DFT results

* Ba2NiO4 (I4/mmm), neutral Ba_i, 35-atom simulation cell: GGA-PBEsol mean density of states in a window of roughly ±0.4 eV centred on EF 0.673 states/eV per atom
* ScIr6Si4 (P-6m2), Bi substituting for Si (6-fold site), 1 in 12: LAK mean density of states in a window of roughly ±0.4 eV centred on EF 0.326 states/eV per atom
* Sc4Au3Sn (R-3m): r2SCAN+SOC mean density of states in a window of roughly ±0.4 eV centred on EF 0.650 states/eV per atom
* WTi2SiC4 (Pm): GGA-PBEsol mean density of states in a window of roughly ±0.4 eV centred on EF 0.359 states/eV per atom
* TaMo3Se6Te2 (P-6m2), Bi_Mo (site 1 of 2), substitution level 1/12: LDA (remark: doubtful: the cells may differ in a second way, such as a distortion that only some of them made, so their differences needn't come from the stated change) mean density of states in a window of roughly ±0.4 eV centred on EF 0.387 states/eV per atom
* Mn4CuAl5 (P4/mmm), neutral V_Cu, 40-atom simulation cell: r²SCAN mean density of states in a window of roughly ±0.4 eV centred on EF 0.459 states/eV per atom, spin polarisation near the Fermi level -27.38 %, total spin magnetic moment of the cell 43.51 μ_B, largest atomic spin magnetic moment 2.991 μ_B
* L12 CrPt3 (Pm-3m), Zn substituting for Cr, 1 in 8: GGA-PBEsol mean density of states in a window of roughly ±0.4 eV centred on EF 1.064 states/eV per atom, spin polarisation near the Fermi level 56.43 %, total spin magnetic moment of the cell 17.63 μ_B, largest atomic spin magnetic moment 2.683 μ_B
* Ca4Pd3AuAl4Ge4 (R3m): r²SCAN mean density of states in a window of roughly ±0.4 eV centred on EF 0.387 states/eV per atom